{"compound": "Br6 Cs1 Na1 W1", "space_group": "P-31c", "method": "r2SCAN+U+rVV10", "other spins edge below the valence band top [eV]": 0.62, "other spins edge above the conduction band bottom [eV]": 1.08}
{"compound": "Pd1 Pt1 Ru1 Ta1", "space_group": "Pmmm", "method": "r²SCAN", "unscreened plasma energy of free electrons [eV]": 4.53, "least unscreened plasma energy over polarisations [eV]": 3.89, "sunlight absorbed by an opaque piece [%]": 39, "daylight through a 10 nm film [%]": 10, "width of hyperbolic range [eV]": 0.00, "mean interband ε2 from 800 to 2500 nm": 33}
{"compound": "monoclinic NaNiO2", "method": "r2SCAN+U", "elastic constant (C44) [GPa]": 72.3, "elastic constant (C55) [GPa]": 73.2, "elastic constant (C66) [GPa]": 87.4, "elastic constant (C15) [GPa]": 0.5, "elastic constant (C25) [GPa]": 21.8, "elastic constant (C35) [GPa]": 10.4}
{"compound": "Cu1 Ge2 Ir1 Y1", "space_group": "I-4m2", "method": "r²SCAN", "formation energy [eV/atom]": -0.61}